Computed values

* triclinic ClI5In2KY in P1: hybrid DFT (HSE06) minimum optical phonon frequency ω_min at the Γ point (imaginary modes negative) 25.55 cm⁻¹